Compound  Symmetry  Case  Method  Remark  Result  lab value
Zn10S6TeSe3  P1  -  DFT-r2SCAN  doubtful: it includes the strain energy of another functional's geometry  formation energy -0.89 eV/atom  -
B1 niobium(IV) carbide(1 1 0) surface  -  d$_{slab}$ = 9.4 Å  DFT-PBEsol  -  mean distance to the nearest neighbour 2.158 Å; distance between the film's outermost nuclei 7.856 Å; shortest distance between two atoms 2.080 Å  -
Ti$_2$ZrHfO$_8$(1 0 0) surface  I$\bar{4}$m2  d$_{slab}$ = 6.8 Å  DFT-PBEsol  doubtful: it includes the strain energy of another functional's geometry  surface energy 0.80 J/m2  -
ordered Sn$_{0.5}$Ge$_{0.5}$O$_2$  Cmmm  P substituting for O (PO) (next to 1 Ge and 2 Sn), 1/16 substitution  DFT-PBEsol  -  lattice constant a 6.458 Å; lattice constant b 6.773 Å; lattice constant c 3.193 Å; mean distance from the doped site to its 3 nearest neighbours 2.362 Å; change in volume per atom 7.777 %  -
VZrP  Pnma  neutral vanadium vacancy (Vac$_\text{V}$), 24-site supercell, all Δμ = 0 relative to the elemental phases  DFT-r2SCAN  -  formation energy 1.97 eV  -
tellurite (tellurium dioxide)  -  ultrathin sheet, 1 ML  HSE06@PBE  -  electron affinity 3.08 eV  -
zinc (Zn)  -  (10$\bar{1}$0) slab, approx. thickness 11 Å, Mg instead of the outermost Zn  PW91+SOC  -  density of states within about 0.2 eV of the Fermi level 0.319 states/eV per atom  -
In$_2$Pd(0 1 0) surface  I4/mmm  d$_{slab}$ = 9.1 Å  DFT (LDA)  -  work function 4.56 eV  -
3C-SiC  F-43m  (110) surface, 4.6 Å film, hydrogen-capped  DFT-r2SCAN  doubtful: it includes the strain energy of another functional's geometry  surface energy relative to the bulk and H2 molecules -0.033 J/m²  -
Mg4ZnO5  Immm  (001) surface, 22.1 Å film  DFT-PBE  doubtful: it includes the strain energy of another functional's geometry  surface energy 2.14 J/m2  -
SnSe2  -  neutral Sn vacancy in a sheet, 36-atom cell  DFT-HSE06  doubtful  computed widest gap near the Fermi level 0.354 eV  -
wurtzite cadmium selenide(10$\bar{1}$0) surface  P6$_3$mc  d$_{slab}$ = 14.9 Å  DFT-PBEsol  -  computed band gap 1.00 eV  bulk CdSe (hexagonal, P63mc): band gap 1.74 eV